crystal, system, functional, remark, result
reaction Ni(iPr-amd)2* → Ni(iPr-amd)* + iPr-amd* on Al/Ni-terminated NiAl(110), "iPr-amd: N,N'-diisopropylacetamidinate", harmonic transition-state theory on optB88-vdW//rev-vdW-DF2, the same calculation in rev-vdW-DF2 missed its lab check on barriers, "log10 of the forward rate constant in s⁻¹ (200 °C) 11.0; log10 of the forward rate constant in s⁻¹ (300 °C) 11.3; log10 of the forward rate constant in s⁻¹ (400 °C) 11.6; log10 of the backward rate constant in s⁻¹ (300 °C, per site at unit coverages) -1.8"
Ir(CH2CHCH2)(CO)3* + O* -> Ir(CH2CHCH2)(CO)2* + CO2* on Ir (211), -, harmonic transition-state theory on optB88-vdW//rev-vdW-DF2, the same calculation in rev-vdW-DF2 missed its lab check on barriers, "log10 of the forward rate constant in s⁻¹ (200 °C, per site at unit coverages) 3.4; log10 of the forward rate constant in s⁻¹ (300 °C, per site at unit coverages) 4.9; log10 of the forward rate constant in s⁻¹ (400 °C, per site at unit coverages) 6.0; log10 of the backward rate constant in s⁻¹ (300 °C, per site at unit coverages) -5.9"
the reaction Ti(HCl)CpNCl* → TiCpNCl* + HCl* on N/Ti-terminated TiN(100), -, harmonic transition-state theory on optB88-vdW//rev-vdW-DF2, the same calculation in rev-vdW-DF2 missed its lab check on barriers; no saddle was found on the path; a reactant or product has no intact minimum, log10 of the forward rate constant in s⁻¹ (200 °C) 11.2; log10 of the forward rate constant in s⁻¹ (300 °C) 11.7; log10 of the forward rate constant in s⁻¹ (400 °C) 12.1
reaction CNH2* → NH2* + C* on Al-terminated D023-ZrAl3(110), -, harmonic transition-state theory on optB88-vdW//rev-vdW-DF2, the same calculation in rev-vdW-DF2 missed its lab check on barriers, "log10 of the forward rate constant in s⁻¹ (200 °C) 7.4; log10 of the forward rate constant in s⁻¹ (300 °C) 8.4; log10 of the forward rate constant in s⁻¹ (400 °C) 9.1; log10 of the backward rate constant in s⁻¹ (300 °C, per site at unit coverages) -2.9"
"adsorbed CH2N(CH2)CH2 splitting into adsorbed CH2NCH2 and CH2 on the η2-CuAl(001) slab (Al/Cu-terminated, axes b < c < a)", -, harmonic transition-state theory on optB88-vdW//rev-vdW-DF2, the same calculation in rev-vdW-DF2 missed its lab check on barriers; a much lower path may exist, "log10 of the forward rate constant in s⁻¹ (200 °C) -2.8; log10 of the forward rate constant in s⁻¹ (300 °C) 0.0; log10 of the forward rate constant in s⁻¹ (400 °C) 2.0; log10 of the backward rate constant in s⁻¹ (300 °C, per site at unit coverages) -7.0"
reaction TiCpCl3* → Ti(cyclo[CCHCHCHCH])Cl3* + H* on Si-terminated C54-TiSi2(111) precovered with 8.8 Si per nm², simulation cell of 1.36 nm² in the surface plane, harmonic transition-state theory on rev-vdW-DF2, "this method missed its lab check on clean surfaces' barriers; the barrier may be far too high, as the top wasn't joined to the reactant; no saddle, as the path falls straight to the products; may be too fast, as any rise to the separated fragments isn't counted", log10 of the forward rate constant in s⁻¹ (200 °C) 2.8; log10 of the forward rate constant in s⁻¹ (300 °C) 4.4; log10 of the forward rate constant in s⁻¹ (400 °C) 5.6; log10 of the reaction probability per collision from the gas (300 °C) -8.0
the reaction CH3OH* → CH3* + OH* on Ru(10-15) precovered with 1.8 (Cp) per nm², 1.69 nm² cell, harmonic transition-state theory on optB88-vdW//rev-vdW-DF2, the same calculation in rev-vdW-DF2 missed its lab check on clean surfaces' barriers, "log10 of the forward rate constant in s⁻¹ (200 °C) -1.8; log10 of the forward rate constant in s⁻¹ (300 °C) 0.6; log10 of the forward rate constant in s⁻¹ (400 °C) 2.4; log10 of the backward rate constant in s⁻¹ (300 °C, per site at unit coverages) -13.7; log10 of the reaction probability per collision from the gas (300 °C, if the layer doesn't block it) -8.2"
reaction Ru(C6H6)(chd)* → Ru(chd)* + C6H6* on Al/Ru-terminated RuAl(110), "chd: 1,3-cyclohexadiene", harmonic transition-state theory on rev-vdW-DF2, "this method missed its lab check on barriers; the path may rise further; only an estimate, as no saddle converged", "log10 of the forward rate constant in s⁻¹ (200 °C) -1.7; log10 of the forward rate constant in s⁻¹ (300 °C) 0.6; log10 of the forward rate constant in s⁻¹ (400 °C) 2.3; log10 of the backward rate constant in s⁻¹ (300 °C, per site at unit coverages) -17.8; log10 of the reaction probability per collision from the gas (300 °C) -7.2"